1. Li3NbS4 (P-43m), As substituting for S, 12.5% As: r²SCAN (remark: doubtful) volumetric strain based on volume per atom 1.083 %